Simulation summary

formula; system; method; remark; shortest Cl_ads–Al_surf bond distance [angstrom]; largest Δd(Cl-H) on adsorption [angstrom]
HCl on clean α-Al₂O₃(11̄02); coverage 0.82 × 10¹⁴ cm⁻², molecular state; r2SCAN+rVV10; at best metastable, as a reacted form is lower in r2SCAN+rVV10; 2.55; 0.010